{"formula": "clean Ru(0001) surface", "case": "reaction Hf(NEtMe)4 → Hf(NEtMe)3* + NEtMe* (Hf(NEtMe)4 = tetrakis(ethylmethylamido)hafnium) at a full inhibitor layer of ethanol (bound by EtOH → C2H5O* + ½ H2; 5.7 per nm²), 1.57 nm² cell", "xc": "r²SCAN+rVV10", "remark": "an unconfirmed saddle; the inhibitors move aside, over an unknown barrier", "reacting Hf-N distance at the transition state [Å]": 2.32, "reacting N-Ru distance at the transition state [Å]": 3.02}
{"formula": "clean W(110) surface", "case": "reaction [C2H6N]* + HfI4 → I* + [C2H6N]HfI3 at a full inhibitor layer of bis(dimethylamino)dimethylsilane (bound by SiMe2(NMe2)2 → SiC4H12N* + C2H6N*; 1.3 per nm²), 1.48 nm² cell", "xc": "r²SCAN+rVV10", "remark": "an unconfirmed saddle", "reacting Hf-N distance at the transition state [Å]": 3.13, "reacting Hf-I distance at the transition state [Å]": 2.84, "reacting I-W distance at the transition state [Å]": 4.43}